The point defect V<sub>P</sub><sup>×</sup> (next to 3 Ag, 1 Cd and 3 La) in LaAgCdP<sub>2</sub> (P3m1, no. 156) (periodic cell with 45 atoms) was studied in GGA-PBEsol (remark: doubtful), where its total magnetization of the cell equals 0.250 Bohr magnetons and its largest local spin magnetic moment μ<sub>spin</sub> equals 0.018 Bohr magnetons.

ordered Ba<sub>0.5</sub>Sr<sub>0.5</sub>LaF<sub>5</sub> (I4/mmm, no. 139) was studied in HSE, where its crystallographic density D<sub>x</sub> equals 5.436 g cm⁻³, its mean distance to the closest neighbouring atom equals 2.520 Å, its lattice parameter a equals 5.748 Å, its lattice constant c equals 12.81 Å, its mean bond length at the Ba site for 12-fold coordination equals 2.835 Å and its mean bond length at the Sr site for 12-fold coordination equals 2.789 Å.

The (100) surface of Bi2SSe2 (Pnma) (11.5 Å film) was studied in HSE, where its conduction band minimum below the vacuum level equals 4.2 eV.

Within PBEsol+DMFT, the (001) surface of FePt3Ga (C2/c) (8.7 Å film) is found to have a highest long-lived on-site d-electron moment in the paramagnetic (PM) phase of 2.933 Bohr magnetons and a largest equal-time local magnetic moment of any d shell of 3.054 Bohr magnetons.